Simulation summary

HfB (Cmcm) was studied in DFT-PBEsol, where its D(E) averaged from about 0.2 eV below to about 0.2 eV above EF equals 0.556 states/eV per atom, its average electron speed at the Fermi level equals 4.126 10⁵ m/s, its direction-averaged Drude plasma frequency equals 4.940 eV and its direction-averaged ρλ equals 10.82 10⁻¹⁶ Ω m².